First-principles data

revTPSS run on wolframite-type InO₄Ta, -0.5% (001) biaxial strain finished: calculated min. direct gap = 4.037 eV